r²SCAN+rVV10 predicts that monoclinic Sr8AsN4 (C2/m) has a states at the Fermi level per eV per atom of its element (Sr 4d) of 0.090, a states at the Fermi level per eV per atom of its element (As 4s) of 0.014, a states at the Fermi level per eV per atom of its element (As 4p) of 0.21 and a states at the Fermi level per eV per atom of its element (N 2p) of 0.048.

r2SCAN gives orthorhombic Ga8Rh3Tb3 (Immm) a states at the Fermi level per eV per atom of its element (Tb 5d) of 0.59, a states at the Fermi level per eV per atom of its element (Rh 4d) of 0.71, a states at the Fermi level per eV per atom of its element (Ga 4s) of 0.030 and a states at the Fermi level per eV per atom of its element (Ga 4p) of 0.34.

r²SCAN+rVV10 predicts that cubic Po (Pm-3m) has a states at the Fermi level per eV per atom of its element (Po 6p) of 0.53.

r2SCAN predicts that Gd2Ru2Ir3B4 (Fmmm) has a states at the Fermi level per eV per atom of its element (Gd 5d) of 0.34, a states at the Fermi level per eV per atom of its element (Gd 4f) of 0.024, a states at the Fermi level per eV per atom of its element (Ru 4d) of 1.13, a states at the Fermi level per eV per atom of its element (Ir 5d) of 0.30 and a states at the Fermi level per eV per atom of its element (B 2p) of 0.22.

r2SCAN gives rhombohedral Ga4Ir2RhCa (R-3m) a states at the Fermi level per eV per atom of its element (Ca 3d) of 0.51, a states at the Fermi level per eV per atom of its element (Rh 4d) of 0.43, a states at the Fermi level per eV per atom of its element (Ir 5d) of 0.45, a states at the Fermi level per eV per atom of its element (Ga 4s) of 0.047 and a states at the Fermi level per eV per atom of its element (Ga 4p) of 0.20.

r2SCAN gives cubic CaSrB12 (Fm-3m) a states at the Fermi level per eV per atom of its element (Sr 4d) of 0.019, a states at the Fermi level per eV per atom of its element (Ca 3d) of 0.018 and a states at the Fermi level per eV per atom of its element (B 2p) of 0.011.

r2SCAN predicts that monoclinic Nb2Zr4C3S3 (C2/c) has a states at the Fermi level per eV per atom of its element (Zr 4d) of 0.58, a states at the Fermi level per eV per atom of its element (Nb 4d) of 0.73, a states at the Fermi level per eV per atom of its element (C 2p) of 0.066 and a states at the Fermi level per eV per atom of its element (S 3p) of 0.087.

r2SCAN gives orthorhombic AlSc3Ge2 (Immm) a states at the Fermi level per eV per atom of its element (Sc 3d) of 0.92, a states at the Fermi level per eV per atom of its element (Al 3p) of 0.16, a states at the Fermi level per eV per atom of its element (Ge 4s) of 0.005 and a states at the Fermi level per eV per atom of its element (Ge 4p) of 0.11.

r2SCAN gives Hf4BiSbP2 (P-6m2) a states at the Fermi level per eV per atom of its element (Hf 5d) of 0.38, a states at the Fermi level per eV per atom of its element (Bi 6s) of 0.007, a states at the Fermi level per eV per atom of its element (Bi 6p) of 0.039, a states at the Fermi level per eV per atom of its element (Sb 5s) of 0.006, a states at the Fermi level per eV per atom of its element (Sb 5p) of 0.035 and a states at the Fermi level per eV per atom of its element (P 3p) of 0.020.

r2SCAN predicts that tetragonal Bi2Zr4Sb (I-42d) has a states at the Fermi level per eV per atom of its element (Zr 4d) of 0.92, a states at the Fermi level per eV per atom of its element (Bi 6s) of 0.014, a states at the Fermi level per eV per atom of its element (Bi 6p) of 0.13, a states at the Fermi level per eV per atom of its element (Sb 5s) of 0.014 and a states at the Fermi level per eV per atom of its element (Sb 5p) of 0.11.

r²SCAN+rVV10 predicts that orthorhombic CrCs2Se3 (Cmcm) has a states at the Fermi level per eV per atom of its element (Cr 3d) of 0.92 and a states at the Fermi level per eV per atom of its element (Se 4p) of 0.47.

r2SCAN predicts that ScZrPdCu (F-43m) has a states at the Fermi level per eV per atom of its element (Sc 3d) of 0.82, a states at the Fermi level per eV per atom of its element (Zr 4d) of 1.45, a states at the Fermi level per eV per atom of its element (Pd 4d) of 0.23 and a states at the Fermi level per eV per atom of its element (Cu 3d) of 0.13.

r2SCAN gives CaAgAu3 (Cmcm) a states at the Fermi level per eV per atom of its element (Ca 3d) of 0.26, a states at the Fermi level per eV per atom of its element (Ag 4d) of 0.052 and a states at the Fermi level per eV per atom of its element (Au 5d) of 0.050.

r2SCAN gives tetragonal SnPt2 (I4/mmm) a states at the Fermi level per eV per atom of its element (Pt 5d) of 0.24, a states at the Fermi level per eV per atom of its element (Sn 5s) of 0.079 and a states at the Fermi level per eV per atom of its element (Sn 5p) of 0.32.

r²SCAN+U predicts that triclinic NiCr3P6O24 (P1) has a states at the Fermi level per eV per atom of its element (Ni 3d) of 0.13, a states at the Fermi level per eV per atom of its element (Cr 3d) of 0.60, a states at the Fermi level per eV per atom of its element (P 3p) of 0.008 and a states at the Fermi level per eV per atom of its element (O 2p) of 0.18.

r²SCAN+U gives orthorhombic Pu2Cs2F7 (Cmmm) a states at the Fermi level per eV per atom of its element (Pu 6d) of 0.067, a states at the Fermi level per eV per atom of its element (Pu 5f) of 3.18 and a states at the Fermi level per eV per atom of its element (F 2p) of 0.016.

r2SCAN gives tetragonal AgIrMg5 (P4/mmm) a states at the Fermi level per eV per atom of its element (Ir 5d) of 0.36 and a states at the Fermi level per eV per atom of its element (Ag 4d) of 0.022.

r2SCAN predicts that Ag6Al (I4/mmm) has a states at the Fermi level per eV per atom of its element (Ag 4d) of 0.044 and a states at the Fermi level per eV per atom of its element (Al 3p) of 0.35.

r2SCAN gives rhombohedral YbNaS2 (R-3m) a states at the Fermi level per eV per atom of its element (Yb 5d) of 0.010, a states at the Fermi level per eV per atom of its element (Yb 4f) of 1.40 and a states at the Fermi level per eV per atom of its element (S 3p) of 0.24.

r2SCAN gives tetragonal AlCu2La2 (P4/mbm) a states at the Fermi level per eV per atom of its element (La 5d) of 0.96, a states at the Fermi level per eV per atom of its element (La 4f) of 0.11, a states at the Fermi level per eV per atom of its element (Cu 3d) of 0.077 and a states at the Fermi level per eV per atom of its element (Al 3p) of 0.57.

r2SCAN gives tetragonal Co4YCaGe4 (P4/mmm) a states at the Fermi level per eV per atom of its element (Ca 3d) of 0.26, a states at the Fermi level per eV per atom of its element (Y 4d) of 0.54, a states at the Fermi level per eV per atom of its element (Co 3d) of 0.51, a states at the Fermi level per eV per atom of its element (Ge 4s) of 0.024 and a states at the Fermi level per eV per atom of its element (Ge 4p) of 0.17.

r²SCAN+rVV10 predicts that rhombohedral Y8PTe4Se3 (R-3m) has a states at the Fermi level per eV per atom of its element (Y 4d) of 0.63, a states at the Fermi level per eV per atom of its element (P 3p) of 0.040, a states at the Fermi level per eV per atom of its element (Te 5s) of 0.004, a states at the Fermi level per eV per atom of its element (Te 5p) of 0.080 and a states at the Fermi level per eV per atom of its element (Se 4p) of 0.043.

r2SCAN predicts that rhombohedral Sn2HgCa4 (R-3m) has a states at the Fermi level per eV per atom of its element (Ca 3d) of 0.025, a states at the Fermi level per eV per atom of its element (Hg 5d) of 0.00, a states at the Fermi level per eV per atom of its element (Sn 5s) of 0.00 and a states at the Fermi level per eV per atom of its element (Sn 5p) of 0.004.

r²SCAN+rVV10 gives tetragonal SnCu2Te4 (I-42m) a states at the Fermi level per eV per atom of its element (Cu 3d) of 0.33, a states at the Fermi level per eV per atom of its element (Sn 5s) of 0.025, a states at the Fermi level per eV per atom of its element (Sn 5p) of 0.11, a states at the Fermi level per eV per atom of its element (Te 5s) of 0.012 and a states at the Fermi level per eV per atom of its element (Te 5p) of 0.71.